{"formula": "Sc3C4", "sg": "P4/mmm", "case": "(111) surface", "xc": "r2SCAN meta-GGA", "surface energy [J/m^2]": 1.42}
{"formula": "(101)-oriented In2Te surface", "sg": "P4/nmm", "xc": "r2SCAN+rVV10", "remark": "perhaps lowered by a distortion", "surface energy [J/m^2]": 0.35}
{"formula": "(310)-oriented HfZrCu surface", "sg": "C2/m", "xc": "r2SCAN meta-GGA", "surface energy [J/m^2]": 1.83}
{"formula": "(210)-oriented Ba6ThO8 surface", "sg": "Fm-3m", "xc": "r2SCAN meta-GGA", "surface energy [J/m^2]": 0.69}
{"formula": "(201)-oriented LuHO surface", "sg": "Pnma", "xc": "r2SCAN meta-GGA", "surface energy [J/m^2]": 0.87}
{"formula": "(110)-oriented Zr6InSb surface", "sg": "Pm-3", "xc": "r2SCAN meta-GGA", "surface energy [J/m^2]": 1.60}
{"formula": "Tl4PdI6", "sg": "P4/mnc", "case": "(102) surface", "xc": "r2SCAN+rVV10", "remark": "perhaps lowered by a distortion", "surface energy [J/m^2]": 0.28}
{"formula": "(116)-oriented Ta8MoGa2Sn surface", "sg": "P42/mmc", "xc": "r2SCAN meta-GGA", "surface energy [J/m^2]": 2.20}
{"formula": "Ba2Sn", "sg": "Fm-3m", "case": "(331) surface", "xc": "r2SCAN+rVV10", "surface energy [J/m^2]": 0.50}
{"formula": "(312)-oriented Zn4CoS5 surface", "sg": "I-4", "xc": "r2SCAN meta-GGA", "surface energy [J/m^2]": 0.61}
{"formula": "(112)-oriented PbLa2S4 surface", "sg": "I-42d", "xc": "r2SCAN+rVV10", "surface energy [J/m^2]": 0.75}
{"formula": "HfTaWSn", "sg": "Cmcm", "case": "(010) surface", "xc": "DFT (PBEsol)", "surface energy [J/m^2]": 1.08}
{"formula": "(114)-oriented SnGe2Si surface", "sg": "I-42d", "xc": "r2SCAN meta-GGA", "remark": "may be polar", "surface energy [J/m^2]": 1.05}
{"formula": "(110)-oriented BeSiO3 surface", "sg": "Ibam", "xc": "r2SCAN meta-GGA", "surface energy [J/m^2]": 1.30}
{"formula": "CaMnSb3", "sg": "Pbcm", "case": "(010) surface", "xc": "r2SCAN meta-GGA", "surface energy [J/m^2]": 0.58}
{"formula": "CrSiP2ON5", "sg": "Cm", "case": "(001) surface", "xc": "r2SCAN meta-GGA", "remark": "may be polar", "surface energy [J/m^2]": 2.76}